Computed values

amorphous La2Si2O7 network, reaction La-O + NH3 → La-NH2 + H-O of one molecule with one La-O bond, at one 2.64 Å bond picked as typical, with the attacked La bonded to 8 O, and the leaving O to 1 Si and 3 La at angles of 94°, 98° and 113° to the bond / r2SCAN+rVV10 (remark: this method missed its lab check on reaction energies; a learned potential made the glass; other bonds change too; the search is unsure in glasses with a metal; the attacked bond doesn't fully break) / E(product) − E(empty glass) − E(free molecule) 1.05 eV
otherwise bare InSb(110), reaction C2H5* → H* + C2H4(g) (β-hydride elimination; the group's β H atom goes to a surface Sb atom that is three or more bonds from its site) at two bonded surface atoms (In-C2H5 and bare Sb), 1.80 nm² cell / rev-vdW-DF2//r2SCAN+rVV10 (remark: not checked against measurements; the initial surface has a lower form) / net reaction energy to the desorbed, separated products 1.48 eV / energy change of reaction to the separated products at the most favorable site identified 1.19 eV / reaction energy to the adsorbed products, before desorption 1.38 eV
reaction ZrCp2Cl* + Al(CH3)3Cl* → Zr(CH3)Cp2Cl* + Al(CH3)2Cl* on Al-terminated D023-ZrAl3(110) / optB88-vdW//rev-vdW-DF2 (remark: this method puts whole depositions too far uphill) / energy of reaction with all species adsorbed separately 0.04 eV
the reaction CHCCH* → CHC* + CH* on Rh(100) / RPBE//rev-vdW-DF2 (remark: not checked against measurements) / energy of reaction with all species adsorbed separately -0.68 eV
the reaction Ir(MeCp)(cod)* → Ir(MeCp)* + cod* on Ir(100), cod: 1,5-cyclooctadiene / RPBE//rev-vdW-DF2 (remark: this method puts whole depositions too far uphill) / energy of reaction with all species adsorbed separately -2.76 eV
elementary step SiCl4* → SiCl3* + Cl* on the Si termination of tetragonal WSi2(112) at 7.2 nm⁻² N precoverage, 1.24 nm² cell / RPBE//rev-vdW-DF2 (remark: not checked against measurements; the surface itself rearranges) / energy of reaction with all species adsorbed separately -1.17 eV
elementary step COOH* → CO* + OH* on Ti5Si3(0001) with mixed Si/Ti termination / RPBE//rev-vdW-DF2 (remark: not checked against measurements; the program warned about an electronic state) / energy of reaction with all species adsorbed separately -2.03 eV
surface reaction NiCl* + H* → Ni* + HCl* on the Al-terminated Ni2Al3(10-11) surface / r2SCAN+rVV10//rev-vdW-DF2 (remark: this method puts whole depositions too far uphill) / energy of reaction with all species adsorbed separately 2.66 eV
Hf(NH2)F4(ads) → Hf(NH2)F3(ads) + F(ads) on HfN(100) with mixed Hf/N termination / r2SCAN+rVV10//rev-vdW-DF2 (remark: this method puts whole depositions too far uphill) / energy of reaction with all species adsorbed separately 0.55 eV
CHNH2_ads → CHNH_ads + H_ads on aluminum-terminated NiAl(100) / rev-vdW-DF2 (remark: not checked against measurements) / energy of reaction with all species adsorbed separately -0.93 eV
SiO2(101) (α-cristobalite, 4.9 single silanols/nm²), reaction Zn-O-H* + TiCl4 → Zn-O-TiCl3* + HCl (next cycle's ligand exchange; following O-H* + ZnMe2 → O-ZnMe* + CH4 and then O-ZnMe* + H2O → O-Zn(OH)* + CH4; the grafted Zn is bonded to one O and one OH of the surface), 1.63 nm² cell / RPBE//r2SCAN+rVV10 (remark: not checked against measurements) / final-state energy with the by-product desorbed, referenced to the isolated reactants (best site found) -0.18 eV
the reaction Mo(NH2)(PF3)3* → Mo(NH2)(PF3)2* + PF3* on Mo/N-terminated β-Mo2N(001) / optB88-vdW//rev-vdW-DF2 (remark: this method puts whole depositions too far uphill) / energy of reaction with all species adsorbed separately 0.27 eV
Si2H6* dissociation to 2 SiH3* on the Si termination of TaSi2(10-12), precovered with 9.2 Cl per nm², 1.53 nm² cell / optB88-vdW//rev-vdW-DF2 (remark: not checked against measurements; the surface itself rearranges; the layer rearranges into a lower form than its reference; it may split as it lands; the layer rearranges into a higher form than its reference, and a lower one may exist; the layer has a lower arrangement that the search missed; may include a further rebuilding of the surface; the layer is metastable) / energy of reaction with all species adsorbed separately 1.65 eV
NH2/NH-terminated β-Si3N4(0001) (6.0 and 6.0 nm⁻², respectively), reaction N-SiH2I* + NH2 → N-SiH2(NH2)* + I (ligand's substitution by a radical; following N-H* + SiH2I2 → N-SiH2I* + HI; the grafted Si is bonded to one NH of the surface), 1.50 nm² cell / HSE06-D3(BJ)//r2SCAN+rVV10 (remark: not checked against measurements; the products apart lie too high, without the free I atom's spin-orbit coupling) / ΔE from infinitely separated reactants to infinitely separated products -0.85 eV
the reaction Al(hfac)(CH3)2* → Al(hfac)(CH3)* + CH3* on Al/Cu-terminated η2-CuAl(001) (axes b < c < a), hfac: hexafluoroacetylacetonate / r2SCAN+rVV10//rev-vdW-DF2 (remark: this method puts whole depositions too far uphill) / energy of reaction with all species adsorbed separately -0.55 eV
dissociation of adsorbed SiBrCH3 into adsorbed SiCH3 and Br on Si/Ti-terminated C54 TiSi2(131) (a < b < c setting) / RPBE//rev-vdW-DF2 (remark: not checked against measurements) / energy of reaction with all species adsorbed separately -1.06 eV
the reaction Si3H8* + F* → SiH3SiH2SiH2* + HF* on Si-terminated tetragonal MoSi2(112) precovered with 14.5 F per nm², 1.24 nm² cell / rev-vdW-DF2 (remark: not checked against measurements; the surface itself rearranges; the layer rearranges into a lower form than its reference; an adsorbed state may be short-lived; the layer rearranges into a higher form than its reference, and a lower one may exist; the layer has a lower arrangement that the search missed; may include a further rebuilding of the surface) / energy of reaction with all species adsorbed separately 1.18 eV
reaction Rh(Cp)* → Rh(cyclo[CCHCHCHCH])* + H* on Al/Rh-terminated RhAl(110) precovered with 2.0 Al(CH3) per nm², 1.01 nm² cell / RPBE//rev-vdW-DF2 (remark: this method puts whole depositions too far uphill; an adsorbed state may be short-lived) / energy of reaction with all species adsorbed separately 0.76 eV
*RuH2(PF3)4 + *H → *RuH(PF3)4 + *H2 on the mixed Al/Ru-terminated RuAl(110) surface / optB88-vdW//rev-vdW-DF2 (remark: this method puts whole depositions too far uphill; a pose with a barely broken bond is lower) / energy of reaction with all species adsorbed separately -1.38 eV
amorphous Al2O3 with 7.2 OH per nm², etch step *Al + *OH + HI(g) → *Al-I + H2O(g) (HI turning OH into H2O), 1.11 nm² cell / r2SCAN+rVV10 (remark: not checked against measurements; one patch of a glass that a learned potential made; other bonds change too; the surface is metastable, as it has a lower form) / ΔEr from isolated reactants to desorbed products -0.09 eV / reaction energy before product desorption, relative to the separated reactants -0.74 eV
amorphous SiOₓ with x = 1.75 (modelled as Si40O70), reaction Si-Si + HBr → Si-Br + H-Si of one molecule with one Si-Si bond, at one 2.38 Å bond picked as typical, with the attacked Si bonded to 3 O and 1 Si, and the leaving Si to 3 O and 1 Si at angles of 107°, 108° and 118° to the bond / r2SCAN on r2SCAN+rVV10 geometries (remark: the same calculation in r2SCAN+rVV10 missed its lab check on reaction energies; the glass is a bond-switching model) / E(product) − E(empty glass) − E(free molecule) 0.74 eV
SiH3Cl* → SiH3* + Cl* on Si-terminated HfSi(210) (b < c < a) / RPBE//rev-vdW-DF2 (remark: not checked against measurements) / energy of reaction with all species adsorbed separately -0.52 eV
the reaction CH3CH2I* → CH3CHI* + H* on Ru(0001) precovered with 5.9 CH3 per nm², 1.02 nm² cell / optB88-vdW//rev-vdW-DF2 (remark: not checked against measurements; an adsorbed state may be short-lived) / energy of reaction with all species adsorbed separately 0.22 eV
BSG dielectric containing four boron atoms per 15 silicon atoms (represented by Si30B8O72), reaction B-O + H2 → B-H + H-O of one molecule with one B-O bond, mean over 3 typical bonds / PBE0-D3(BJ) on r2SCAN+rVV10 geometries (remark: the same calculation in r2SCAN+rVV10 missed its lab check on reaction energies; the glass is a bond-switching model; at some sites the attacked bond doesn't fully break) / E(product) − E(empty glass) − E(free molecule) 0.89 eV